When the initial uptake of (2,4-dimethylpentadienyl)(ethylcyclopentadienyl)ruthenium after the inhibitor butanal (100 Pa; a full layer wherever it stays) on clean ruthenium (0001) versus OH-terminated amorphous SiO2 (4.1 OH/nm²) (P_prec = 10 Pa) is calculated with transition-state theory on rev-vdW-DF2//r²SCAN+rVV10 (no better than guessing on published processes) (remark: this method missed its lab check on sticking probabilities; first steps on ideal surfaces, not a film's selectivity; one patch of a glass that a learned potential made; the limits are for a further step that takes 1 s or no time; the slab has a lower form; this approach missed its lab check on selectivity; uptake on Ru(0001) may be too high; uptake on SiO2 is rough), the minimum log10 ratio of the uptake rate on Ru(0001) to that on SiO2 at 150 °C is -13.1 and the orders of magnitude by which uptake on Ru(0001) is faster than on SiO2 at 150 °C, upper limit is -3.7.